DFT (r2SCAN) predicts that orthorhombic CuBaF4 (space group Cmc2_1) has a theoretical energy band gap of 1.20 eV.
DFT (r2SCAN) gives hexagonal Mn2MgS3 (space group P6_3/mcm) a theoretical energy band gap of 1.81 eV.
hybrid DFT (HSE06) gives monoclinic PtI3Cl (space group Cc) a theoretical energy band gap of 1.17 eV.
DFT (r2SCAN) gives tetragonal FeMnCsN2 (space group I-4m2) a theoretical energy band gap of 0.14 eV.
hybrid DFT (HSE06) gives K4CuF5 (space group R-3m) a theoretical energy band gap of 4.23 eV.
r²SCAN+rVV10 predicts that triclinic Sr3Co2O5(OH)2·2H2O (space group P1) has a theoretical energy band gap of 0.54 eV.
r²SCANh predicts that YMgInCl6 (space group P312) has a theoretical energy band gap of 4.33 eV.
r²SCAN+rVV10 predicts that monoclinic ReTlOCl4 (space group C2/m) has a theoretical energy band gap of 0.45 eV.
r²SCAN+rVV10 gives CsAgI2 (space group I-42d) a theoretical energy band gap of 2.22 eV.
r²SCANh gives hexagonal NbLi2KO4 (space group P6_3cm) a theoretical energy band gap of 5.87 eV.
GW (G0W0@r²SCAN) gives triclinic LiNaS2O7 (space group P1) a theoretical energy band gap of 9.57 eV.
Measurements on Bi2O3 (phase not stated) find a band gap of 2.8 eV (300 K, direct). DFT (r2SCAN) predicts that HP-Bi2O3 (space group P31c) has a theoretical energy band gap of 2.10 eV.